Ag4Si (001) surface in P-421c, 8.6 Å thick layer / HSE06 hybrid DFT / computed band-gap energy: 0.0 eV
LaRhIn in P31m, neutral missing indium atom (v(In)), 27-atom cell, μ_i = μ_i(pure element) / rev-vdW-DF2 (remark: doubtful: it includes the strain energy of another functional's geometry) / defect formation energy: 2.0 eV
ordered Ba0.5Sr0.25Ca0.25 in F-43m / vdW-DF3-opt2 / near-Fermi-level density of states (DOS, window half-width ≈ 0.4 eV): 1.471 states/eV per atom
Mg7InSn2 in I4/mmm, neutral missing tin atom (v(Sn)), 30-site supercell / rev-vdW-DF2 / near-Fermi-level density of states (DOS, window half-width ≈ 0.4 eV): 0.341 states/eV per atom
CaLa2HfO6 in P21/c / HSE06 hybrid DFT / V/N: 14 Å^3/atom
MgSi2O5 (001) surface in Cmcm, 14.4 Å thick layer / r2SCAN meta-GGA / computed direct gap E_g,dir: 4.247 eV
Li2TaO3 (010) surface in C2/m, 4.4 Å thick layer / WC / computed direct gap E_g,dir: 2.210 eV
PdNi2Sn4 in R-3m / DFT (PBEsol) / second-order elastic constant C33: 193.1 GPa / second-order elastic constant C44: 62.52 GPa / VRH Poisson's ratio: 0.310 / polycrystalline longitudinal elastic wave velocity v_l: 4.501 km/s / S-wave velocity of the polycrystalline material: 2.361 km/s / Debye temperature derived from elastic moduli: 295.7 K
MgPt7 in Fm-3m, Cu substituting for Pt (next to 12 Pt), 1 in 28 / MACE-MPA-0 (machine-learned potential) / substitution energy E_sub: 0.0 eV
KIO2F2 in Pca21, (100) surface, 8.3 Å film / vdW-DF / ionisation energy: 6.3 eV
CdPSe2S in C2/m, 2D sheet, number of layers: 2 / r2SCAN+D3(BJ) / electron band mass: 0.21 mₑ
ZrRhAl5 in P4/mmm / WC / ΔE_f: -0.6 eV atom⁻¹